DFT results

When the recoil ejection of Al from the surface of rearranged form of amorphous Al2O3 with OH (kick along the outward normal to the Al atom, which has 4 Al-O bonds to the surface and lies 3.04 Å below the highest atom, 1.11 nm² cell at 0 K, one trajectory after a recoil of 20.33 eV) is calculated with r2SCAN molecular dynamics (remark: a learned potential made the glass), the atomic-sphere-projected spin magnetic moment of the aluminum at 42.95 fs into the trajectory is 0.00 Bohr magnetons, the atomic-sphere-projected spin magnetic moment of the aluminum at 53.45 fs into the trajectory is 0.00 Bohr magnetons, the atomic-sphere-projected spin magnetic moment of the aluminum at 64.81 fs into the trajectory is 0.01 Bohr magnetons and the atomic-sphere-projected spin magnetic moment of the aluminum at 78.26 fs into the trajectory is 0.04 Bohr magnetons.